With r²SCAN+rVV10, we obtain for a surface Ru atom (bonded to 2 H and 9 Ru; level with the adsorbate-free surface's top heavy atom; one of 3 alike) beside reacted CH3 (turned into CH4 (with H from the slab, with no bond to the surface)) on Ru(0001), with a full layer of H in fcc hollows (coverage 0.99 per nm²) (remark: other products may be lower) an interatomic distance between bonded Ru and H atoms of 1.89 angstrom, a shortest Ru–Ru bond length of 2.60 angstrom and an upper end of the Ru–Ru bond-length range of 2.72 angstrom.